NbSi₈Ti₄Zr₃ [Pmm2, #25], -0.8% biaxial strain parallel to (001)
functional: DFT-PBEsol
DOS near E_F (about ±0.4 eV): 0.581 states/eV per atom

AuCu₂Sn₃ [Cm, #8], -0.75% biaxial strain parallel to (001)
functional: r2SCAN+D3(BJ)
DOS near E_F (about ±0.4 eV): 0.332 states/eV per atom
strain energy per atom: 0.938 meV per atom
avg. in-plane stress (+ = tension): -0.998 GPa

HfSSe₃V [P3m1, #156], collinear AFM, moments changing sign from one (101̄0) plane to the next
functional: DFT (LDA)
DOS near E_F (about ±0.4 eV): 0.522 states/eV per atom
highest spin magnetic moment among all atomic sites: 0.005 Bohr magnetons

Mo3Nb3CN5 [P4mm], on the lattice of Ta3Nb3CN5
functional: DFT-r2SCAN
DOS near E_F (about ±0.4 eV): 0.446 states/eV per atom

TaWMo4P6 [Pmm2]
functional: DFT-PBE
DOS near E_F (about ±0.4 eV): 0.398 states/eV per atom

HfN₆Ti₂Zr₃ [Cm, #8], +1% biaxial strain parallel to (001)
functional: DFT-PBEsol
DOS near E_F (about ±0.4 eV): 0.380 states/eV per atom
strain energy per atom: 3.708 meV per atom
avg. in-plane stress (+ = tension): 5.250 GPa

C₇Ge₅ [Pmm2, #25]
functional: AM05
DOS near E_F (about ±0.4 eV): 0.158 states/eV per atom

As₂MgP₂Ru₆ [Amm2, #38]
functional: DFT-PBE
DOS near E_F (about ±0.4 eV): 0.628 states/eV per atom

I₂N₂Pd₃Y [Cc, #9], -1.5% biaxial strain parallel to (001)
functional: DFT-PBE
DOS near E_F (about ±0.4 eV): 0.412 states/eV per atom
strain energy per atom: 2.074 meV per atom
avg. in-plane stress (+ = tension): -0.953 GPa

O₄TaV [Cmmm, #65], NSP calculation
functional: TPSS
remark: doubtful
DOS near E_F (about ±0.4 eV): 0.880 states/eV per atom

ReS₄W [P2₁/m, #11], at p = 2 GPa
functional: DFT (LDA)
DOS near E_F (about ±0.4 eV): 0.337 states/eV per atom

C₅Ge₃Si₇Sn [Pm, #6], +1.5% biaxial strain parallel to (010)
functional: DFT-PBEsol
DOS near E_F (about ±0.4 eV): 0.201 states/eV per atom
strain energy per atom: 5.013 meV per atom
avg. in-plane stress (+ = tension): 3.877 GPa

Hg₃InNa₈Pb₄ [P6̄m2, #187], +3% equibiaxial strain in (0001), other strain components zero
functional: DFT-r2SCAN
DOS near E_F (about ±0.4 eV): 0.288 states/eV per atom

ordered Y₅Ge₁.₅Si₁.₅ [P6̄2m, #189], -2.25% axial strain in the [0001] direction
functional: DFT-PBE
remark: doubtful: the average over energy may be far from the value at the Fermi level itself, and can even change the other way
DOS near E_F (about ±0.4 eV): 0.666 states/eV per atom

Al₃CNi₉ [P4/mmm, #123], +2.4% biaxial strain parallel to (001)
functional: WC
remark: doubtful: the average over energy may be far from the value at the Fermi level itself, and can even change the other way
DOS near E_F (about ±0.4 eV): 0.643 states/eV per atom

Al₈Cu₆IrRu [Cmmm, #65], -0.5% axial strain in the [100] direction
functional: revPBE
DOS near E_F (about ±0.4 eV): 0.293 states/eV per atom
strain energy per atom: 0.086 meV per atom
applied uniaxial stress (σ > 0 for tension): -0.506 GPa

Ga3N2P [P3m1], -1.2% biaxial strain in the (0001) plane
functional: DFT-PBEsol
DOS near E_F (about ±0.4 eV): 0.086 states/eV per atom
strain energy per atom: 3.955 meV per atom
avg. in-plane stress (+ = tension): -3.327 GPa

RhRu₅ [Pmm2, #25], +4.5% uniaxial deformation along [100], cell otherwise fixed
functional: DFT (LDA)
DOS near E_F (about ±0.4 eV): 0.987 states/eV per atom

ordered W₀.₇₅Mo₀.₂₅Si₂ [Cmmm, #65]
functional: DFT-r2SCAN
remark: doubtful: the average over energy may be far from the value at the Fermi level itself, and can even change the other way
DOS near E_F (about ±0.4 eV): 0.092 states/eV per atom

Co₉NbTa₂ [P3̄m1, #164]
functional: PW91
DOS near E_F (about ±0.4 eV): 1.108 states/eV per atom

MnTe₂Zn [Pmmm, #47]
functional: optB88-vdW
DOS near E_F (about ±0.4 eV): 0.244 states/eV per atom
highest spin magnetic moment among all atomic sites: 4.134 Bohr magnetons

Ga2AlN2P [P3m1], +1.5% biaxial strain in the (0001) plane
functional: DFT-PBE
DOS near E_F (about ±0.4 eV): 0.060 states/eV per atom
strain energy per atom: 4.900 meV per atom
avg. in-plane stress (+ = tension): 3.645 GPa

TaSi3C4 [P3m1]
functional: DFT-PBE
DOS near E_F (about ±0.4 eV): 0.154 states/eV per atom

Mo₂S₈TaW [Imm2, #44]
functional: r2SCAN+D3(BJ)
DOS near E_F (about ±0.4 eV): 0.198 states/eV per atom